First-principles data

[PET-OMat-S (machine-learned potential)] ordered In0.5Al0.25Ga0.25S0.75Se0.25, atomically thin sheet: ΔH_f = -0.64 eV/atom
[DFT-r2SCAN] monoclinic Al2B4AsP3Sb2 [Cm]: ΔH_f = -0.07 eV/atom
[DFT-PBEsol] orthorhombic TaRu3Co2Al4 [Amm2]: ΔH_f = -0.60 eV/atom
[vdW-DF3-opt1] Ti4AgAl5 [P4/mmm] (remark: doubtful: it includes the strain energy of another functional's geometry): ΔH_f = -0.36 eV/atom
[DFT-r2SCAN] tetragonal VCr2Mn3 [P4/mmm] (remark: doubtful: a missing or small moment may come from starting with too little spin, or none): ΔH_f = 0.21 eV/atom
[DFT (LDA)] triclinic GeAsF5 [P1] (remark: doubtful: it includes the strain energy of another functional's geometry): ΔH_f = -2.20 eV/atom
[r²SCAN+D3(BJ)+SOC] tetragonal In4SnTe5 [I4/mmm] (remark: doubtful: it includes the strain energy of another functional's geometry): ΔH_f = -0.35 eV/atom
[r²SCAN+rVV10] rhombohedral Ba3Ca3AsP5 [R3] (remark: doubtful: it includes the strain energy of another functional's geometry): ΔH_f = -1.25 eV/atom